First-principles data

According to HSE06, NiCl2O6 in P21/c has a phonon mean-free-path at a normalised accumulated thermal conductivity of 0.5 at room temperature (Peierls–Boltzmann equation, HSE06) of 13.4 nm and a fractional four-phonon scattering rate Γ4/Γ_tot of heat-carrying phonons at room temperature from the HSE06 Boltzmann transport equation (BTE) of 28.0 %.

At the r2SCAN level, GaVO4 in R3c shows an E_f of -2.31 eV atom⁻¹.

At the phonons at Γ and the response to a field (r²SCAN+rVV10) level, As2Te2Se in P21/c (temperature: 600, bands: hse06, carriers: electrons, doping: 19) shows a static dielectric constant used in AMSET of 17.7 and an effective polar phonon energy of 12 meV.

According to r²SCAN+rVV10, ZrTeSe2 in P21/m has a D_calc of 6.08 g cm⁻³, an E_compound − E_competing phases of 46 meV per atom and a cohesive energy of 4.60 eV atom⁻¹.

According to r²SCAN+rVV10, Cs2MgHgBr6 in Fm-3m has a total magnetic moment per atom of 0.00 μB per atom.

At the HSE06 level, CaTe2 in Pa-3 shows an E_f of -1.17 eV atom⁻¹.

At the r²SCAN+rVV10 level, In2BaTe4 in Cccm shows an E_f of -0.96 eV atom⁻¹.

According to r2SCAN, SnTi2O6 in C2/c has a bulk modulus of 204 GPa.

At the r2SCAN level, Os6Sc6Ge4BAs in P-62m shows an E_f of -0.72 eV atom⁻¹.

According to r2SCAN, IrPtTeSe3 in Pnma (temperature: 300) has an average lattice thermal conductivity κL at room temperature without isotope scattering (Boltzmann transport equation, r2SCAN) of 17.96 W/mK, a Γ_4ph/Γ_total of heat-carrying phonons at room temperature (r2SCAN, BTE) of 5.4 % and a phonon mean free path at 50% cumulative lattice thermal conductivity at room temperature (BTE, r2SCAN) of 107.2 nm.

According to PBEsol, PdRh2NiY4 in R-3m has a volume of 19.5 Å^3/atom.

At the r²SCAN+rVV10 level, HgGeS in P21/m shows a D_calc of 6.96 g cm⁻³, an E_compound − E_competing phases of 79 meV per atom and a cohesive energy of 2.73 eV atom⁻¹.

According to r2SCAN, Ru2Re3WTa9 in I4mm has an E_f of -0.38 eV atom⁻¹.

According to r2SCAN, ZnCuTlI4 in I222 has a pressure derivative of the average refractive index (dn/dP) of 87.20 10⁻³ per GPa, a maximum stress-optic constant C of 50.23 per TPa, a maximum acousto-optic figure of merit M2 for longitudinal waves of 232.23 10⁻¹⁵ s³/kg and a maximum n⁷p²/(ρv) for Brillouin scattering of 1552.8 10⁻⁹ m² s/kg.

According to r2SCAN, ThBa6O8 in Fm-3m has an E_f of -3.03 eV atom⁻¹.

According to r2SCAN, Ta5HfN3 in Cm has a total magnetic moment per atom of 0.00 μB per atom.